First-principles data

| Compound | System | Method | Remark | Average a-axis polar displacement of titanium atoms [angstrom] | Polar displacement parallel to b averaged over titanium sites [angstrom] | avg. Ti polar shift ∥ c [angstrom] |
|---|---|---|---|---|---|---|
| perovskite SrTiO3 with 1 Hf for Ti in 4 formula units | (001) film at -1% biaxial strain, space group P4, pseudocubic axes a ≤ b | r2SCAN+rVV10 | not checked against measurements; functionals give different space groups; for one orientation of the dopants; omits the quantum motion that keeps real SrTiO3 non-polar; includes local shifts around the defects | 0.000 | 0.000 | 0.086 |